Simulation summary

formula	symmetry	theory	remark	result	measured
β-antimony tetroxide	C2/c	DFT-r2SCAN	-	mean electronic relative permittivity 4.790; long-wavelength refractive index (mean over directions) 2.189	SbO2 (cervantite, Pna21): refractive index = 2 (at 589 nm)
Cu2SiSe3	Cmc21	DFT-PBEsol	doubtful	mean electronic relative permittivity 11.91; mean lattice thermal conductivity at 300 K 4.666 W/(m K); mean lattice thermal conductivity at 300 K with a single isotope of each element 4.716 W/(m K); long-wavelength refractive index (mean over directions) 3.451	-
tetragonal Rb2Sc2F4BrCl3	I4mm	DFT-PBEsol	-	mean electronic relative permittivity 2.818; long-wavelength refractive index (mean over directions) 1.679; birefringence (extraordinary less ordinary index) 0.160	-
monoclinic RbLiTl2BrCl3	Pm	DFT-r2SCAN	-	mean electronic relative permittivity 3.104; long-wavelength refractive index (mean over directions) 1.762	-